Calculated properties

Calculations on In2Hf3Sr3C2 (P-4m2) with rSCAN yield a density of states within about 0.2 eV of the Fermi energy of 0.255 states/eV per atom.

With rev-vdW-DF2, we obtain for a freestanding sheet of MoWTe4 a density of states within about 0.2 eV of the Fermi energy of 0.160 states/eV per atom.